Simulation summary

RuO<sub>4</sub> adsorbed on the clean m-HfO<sub>2</sub>(001) surface (not dissociated, surface concentration 0.95E14 cm-2) was studied in r²SCAN+rVV10 (remark: not checked against measurements; the surface is metastable, as it has a lower form; a bond of the surface opens), where its adsorbate binding energy E<sub>b</sub> (more negative = stronger binding) equals -3.09 eV.
a Pd(001) top electrode / P4mm PbTiO<sub>3</sub>(001) / SrO-terminated SrRuO<sub>3</sub>(001) bottom electrode stack under short-circuit conditions (17 cation planes thick, ending in TiO2, cubic perovskite SrRuO3 and fcc Pd strained to fit the film, abrupt single-domain model, polarized toward the top interface) was studied in PBEsol on r²SCAN+rVV10 geometries (remark: the same calculation in HSE06 missed its lab check; sensitive to spin; a band edge is near the Fermi level in r2SCAN+rVV10, so carriers may spill into the film), where its electron SBH at the interface on the tail side of the polarization vector equals 1.11 eV, its Φ<sub>n</sub> (P pointing toward the interface) equals -0.06 eV, its Schottky barrier for holes Φ<sub>Bp</sub> (P away from the contact) equals 0.46 eV and its hole Schottky barrier height with polarization pointing toward the interface equals 1.63 eV.
the reaction Si2Cl6* → 2 SiCl3* on Si-terminated PtSi(011) (axes b < a < c) precovered with 15.8 Si per nm² (1.58 nm² of surface per periodic cell) was studied in rev-vdW-DF2 (remark: this method missed its lab check on clean surfaces' barriers; the search may have missed a lower arrangement of the layer; DFT didn't follow the whole path; the clean surface's value is doubtful; it binds differently on the clean surface), where its change in transition-state energy from the clean surface, with both energies relative to the gas equals 0.11 eV.
A Cl atom (bonded to C, and to Cu of the surface) of intact adsorbed CH3Cl on pristine Cu(111) (1.14 nm⁻² coverage) was studied in r²SCAN ΔSCF on r²SCAN+rVV10 geometries (remark: not checked against measurements), where its BE(Cl 2p3/2) + Φ(adsorbate-free surface) − BE(Cl 2p3/2, Cl bonded to C in CH<sub>3</sub>Cl gas) equals -1.25 eV, its Cl 2p3/2 BE shift, initial-state part (adsorbate-free surface WF added, reference: Cl bonded to C in gas-phase CH<sub>3</sub>Cl) equals 1.66 eV and its electronic relaxation part of the work-function-corrected chlorine 2p3/2 XPS shift vs. Cl attached to C in CH<sub>3</sub>Cl vapour (Φ of the adsorbate-free surface added) equals -2.91 eV.
The removal of one surface atom as TiF4(g) on (101) face of fluorinated anatase TiO<sub>2</sub> (terminal F: 5.2 per nm², bridging F: 5.2 per nm²) after 2.6 O per nm² were each replaced by 2 F atoms (simulation cell with a 1.16 nm² cross-section parallel to the surface) was studied in RPBE//r²SCAN+rVV10 (remark: not checked against measurements; a rebuilt layer, which a real surface needn't reach; an upper bound), where its E<sub>removal</sub> (easiest site found, any ligands from the surface) equals 0.02 eV.
Within ωB97X-D3(BJ), the gas-phase ligand exchange PtH(CH3)2Cp + BH3 → PtH2(CH3)Cp + BH2CH3 is found to have a newly formed Pt–H bond distance in product 1 of 1.54 Å, a Mayer bond order between the newly bonded Pt and H atoms in the first product of 0.88, a Hirshfeld charge of Pt in the first product of 0.34 e, a newly formed B–C bond distance in product 2 of 1.56 Å, a B-C Mayer BO (bond formed, product 2) of 1.16 and a B Hirshfeld charge (product 2) of 0.18 e.
A Mo atom (in ClMoO2; bonded to 2 O and Cl, and to O of the surface) of reacted MoO2Cl2 (split into ClMoO2 (on O and Y) and Cl (on Y)) on fluorinated bixbyite Y2O3(111), with 3.1 bridging F per nm² (coverage 0.52 per nm²) was studied in r²SCAN on r²SCAN+rVV10 geometries (remark: other products may be lower), where its ground-state q<sub>Bader</sub>(Mo) equals 2.52 e.
Within r²SCAN+rVV10, the band of the skeletal bend at CH bonded to two C and Ir (the 4th highest in wavenumber of 4 such; 2 modes per cell) at the reacting site after the step RuCp2 → Ru(C5H5)* + C5H5* on p(2×2)-O on Ir(111) at a quarter monolayer in fcc hollows (cell covering 1.0 square nanometres) (remark: such values missed their lab check in r2SCAN+rVV10; the product may have lower forms) is found to have an intensity-weighted mean harmonic frequency of 409 cm^-1 and a harmonic wavenumber with deuterium substituted for hydrogen of 395 cm^-1.
Within harmonic transition-state theory on rev-vdW-DF2, the reaction AlCpCl2* → AlCl2* + (Cp)* on Al/Co-terminated CoAl(110) (remark: this method missed its lab check on barriers; an adsorbate's ring lies on the surface, and has nearly left its metal) is found to have a decadic logarithm of the forward rate coefficient in s⁻¹ at 200 °C of 7.0, a decadic logarithm of the forward rate coefficient in s⁻¹ at 300 °C of 8.2 and a decadic logarithm of the forward rate coefficient in s⁻¹ at 400 °C of 9.0.
Within HSE, S at an interstitial site in theta-aluminum oxide (in the most stable geometry along its diffusion pathway) (remark: not checked against measurements) is found to have an algebraically smallest eigenvalue of P<sub>ij</sub>, the elastic dipole tensor, in the 0 charge state (positive if the crystal expands) of 12.3 eV, a P<sub>2</sub> (q = 0), elastic dipole tensor eigenvalue with P<sub>1</sub> ≤ P<sub>2</sub> ≤ P<sub>3</sub> (positive for expansion) of 16.2 eV and an elastic dipole tensor, max. principal value (q = 0, > 0 for expansion) of 34.9 eV.
Within LAK on r²SCAN geometries, ZnO (space group P63mc) doped with 1.2×10²¹ cm⁻³ Pb (2.78% of the Zn sublattice) (neutral dopants arranged periodically, fixed undoped r2SCAN cell, without spin-orbit interaction) (remark: not checked against measurements; one dopant per cell can't show mixed charge states) is found to have a number of free carriers per dopant atom in the host bands of 0.00.
An O atom (bonded to 1 In, 1 Ga and 1 Zn; 3.70 Å from the defect) at an O vacancy holding one H (charge -1; as H on metal; the missing O was bonded to 3 In and 1 Zn; nearest metals Zn at 2.1 Å, In at 2.3 Å, In at 2.5 Å, In at 2.5 Å and In at 2.8 Å) in low-density a-InGaZnO<sub>4</sub> (ρ = 5.53 g/cm³) was studied in LAK on r²SCAN geometries (remark: such values missed their lab check; a learned potential made the glass; it may ionize in a larger cell; metals trap two of the electrons, and in HSE06 such forms are almost never as stable as charge +1), where its electric quadrupole coupling constant C_Q of the O-17 nucleus equals 4.96 MHz.